First-principles data

zinc germanium diarsenide (ZnGeAs2) (space group P-42c, No. 112) by r²SCAN with spin-orbit coupling → E_g (r2SCAN+SOC) 0.00 eV